DFT results

ZnCd₅SSe₅ (P3m1), -1% equibiaxial strain in (0001) / GLLB-SC / calculated minimum direct band gap: 1.382 eV
CoNbSi (F4̄3m) / LDA / calculated minimum direct band gap: 1.111 eV
AlGa₃In₄As₈ (P4̄m2), +1.5% uniaxial strain parallel to [110] / r2SCAN / calculated minimum direct band gap: 0.422 eV
Zn₂SSe (R3m), pressure: 3 GPa / r2SCAN / calculated minimum direct band gap: 2.194 eV